DFT results

r2SCAN+rVV10 run on NdSBr [P2_1/c] finished: electron mass (at 2° from c) = 0.46 m_e, electron mass (along b) = 1.9 m_e, electron mass (at 2° from the normal to the bc plane) = 3.4 m_e
r2SCAN run on SnRh4Ti3 [Pmma] finished: electrons per atom (filled shells, Sn 5p) = 2.9, band centre from the Fermi level (filled shells, Sn 5p) = -4.23 eV
r2SCAN run on PtTaZr2 [P4/mmm] finished: shear modulus = 36.2 GPa, Young's modulus = 101 GPa, Poisson ratio = 0.39, density = 12 g/cm³, hydrostatic bulk modulus = 157 GPa, universal anisotropy index = 7.5
r2SCAN shifted to the HSE06 gap run on ZrSr6O8 [Fm-3m] finished: onset of direct absorption at 10 per μm = 5.57 eV, direct absorption at 589 nm = 0.00 per μm, efficiency of an ideal solar cell 0.5 μm thick by direct absorption = 0.0 %
r2SCAN run on ZnCu3Rb2F12 [R-3m] finished: states at the Fermi level = 0.24 per eV per atom
r2SCAN shifted to the HSE06 gap run on Ba3GdB3O9 [R-3] finished: refractive index at long wavelengths = 1.74, electronic permittivity = 3.01, refractive index at 589 nm = 1.75, birefringence at long wavelengths = 0.010, birefringence at 589 nm = 0.011, Abbe number = 64
r2SCAN+rVV10 run on C11H16Cl2N2O2Zn [P-1] finished: electron density of states mass = 11 m_e, effective density of conduction states at 300 K = 9.1e+20 per cm³, distance to the next conduction band = 0.00 eV, hole mass = 6.6 m_e, hole density of states mass = 6.8 m_e, effective density of valence states at 300 K = 4.4e+20 per cm³
r2SCAN run on Zr2Ba5N6 [P-1] finished: distance to the next valence band = 0.01 eV
r2SCAN+rVV10 run on C8H10Cl2MnN4O2 [C2/c] finished: bulk over shear modulus = 3.19, longitudinal sound speed = 3.63 km/s, transverse sound speed = 1.71 km/s, mean sound speed = 1.92 km/s, Debye temperature = 260 K, minimum lattice thermal conductivity = 0.81 W/(m K)
HSE06 run on TaRb3S4 [Pnma] finished: computed band gap = 3.83 eV
r2SCAN shifted to the HSE06 gap run on YAlO3 [Pnma] finished: onset of direct absorption at 1 per μm = 7.61 eV, computed onset above band gap = 0.25 eV, onset of direct absorption at 10 per μm = 7.95 eV, direct absorption at 589 nm = 0.00 per μm, efficiency of an ideal solar cell 0.5 μm thick by direct absorption = 0.0 %
r2SCAN+rVV10 run on RbGeSbSe3 [P2_1/m] finished: mean Bader charge (Rb) = 0.81 e, mean Bader charge (Ge) = 0.56 e, mean Bader charge (Sb) = 1.08 e, mean Bader charge (Se) = -0.82 e
r2SCAN run on PdLaGeP [P4/nmm] finished: elastic constant (C11) = 136 GPa, elastic constant (C12) = 73.3 GPa, elastic constant (C13) = 52.8 GPa, elastic constant (C33) = 149 GPa, elastic constant (C44) = 31.4 GPa, elastic constant (C66) = 54.9 GPa
r2SCAN+rVV10 run on BaK2Rb3Br6 [C2/m] finished: volume = 38.4 Å³/atom
r2SCAN run on FeZr6Ge2 [P-62m] finished: formation energy = -0.50 eV/atom
r2SCAN run on La2Pd12Si7 [P-3] finished: field gradient Vzz (La) = -3.11 ×10²¹ V/m², field gradient's asymmetry (La) = 0.00, quadrupole coupling size (La) = 15.5 MHz, highest NQR line (La) = 3.32 MHz
r2SCAN shifted to the HSE06 gap run on CsRb2KSb2O5 [Cm] finished: refractive index at long wavelengths = 1.78, electronic permittivity = 3.15, refractive index at 589 nm = 1.83, birefringence at long wavelengths = 0.069, birefringence at 589 nm = 0.089, Abbe number = 19
r2SCAN run on ScY5 [P-62m] finished: resistivity times mean free path along worst axis = 41.0 ×10⁻¹⁶ Ω m², spin polarisation of current = -13 %
r2SCAN+rVV10 run on SrAuSbTe3 [P21/m] finished: bulk over shear modulus = 2.15, longitudinal sound speed = 2.94 km/s, transverse sound speed = 1.58 km/s, mean sound speed = 1.76 km/s, Debye temperature = 167 K, minimum lattice thermal conductivity = 0.34 W/(m K)
r2SCAN run on AgDyFr2F6 [Fm-3m] finished: volume = 20.1 Å³/atom
r2SCAN run on Zr9LaO20 [P1] finished: gap slope with pressure = -1.4 meV/GPa, computed gap slope with log volume = 0.27 eV, hydrostatic bulk modulus = 198 GPa
r2SCAN run on SnPd6Mn5 [P2/m] finished: volume = 15.3 Å³/atom
r2SCAN run on NpLi2O4 [Pnma] finished: nearest neighbours (Li–O) = 1.89 Å, nearest neighbours (Np–O) = 1.89 Å
r2SCAN run on Al2AgNi3Zr2 [P3m1] finished: mean Bader basin volume (Zr) = 14.0 Å³, mean Bader basin volume (Ni) = 18.7 Å³, mean Bader basin volume (Ag) = 21.9 Å³, mean Bader basin volume (Al) = 9.0 Å³